When a Mo<sub>5</sub>Ga(0001) slab (space group P-3m1, trigonal) is calculated with the study of adsorption in HSE06 (starting from r2SCAN's structures), the HSE06 adsorption energy of H is -0.59 eV, the HSE06 adsorption energy of N is -1.54 eV and the difference in adsorption energies (H minus N) at the HSE06 level is 0.96 eV.

We ran the study of adsorption in HSE06 (starting from r2SCAN+rVV10's structures) on the (001) surface of Li2Al2GeTe6 (space group C2) (slab: large) and found that its HSE06 adsorption energy of H is -0.22 eV.

When a NiB(0 1 0) slab (space group Cmcm, orthorhombic) is calculated with the study of adsorption in HSE06 (starting from r2SCAN's structures), the HSE06 adsorption energy of H is -0.25 eV, the E<sub>ads</sub> of CO (HSE06) is -0.90 eV and the HSE06 adsorption energy difference E<sub>ads</sub>(H) − E<sub>ads</sub>(CO) is 0.65 eV.

We ran the study of adsorption in HSE06 (starting from r2SCAN+rVV10's structures) on a Cs<sub>2</sub>VSe<sub>3</sub>(1 1 -1) slab (space group C2/m, monoclinic) (slab: large) and found that its HSE06 adsorption energy of H is 0.02 eV.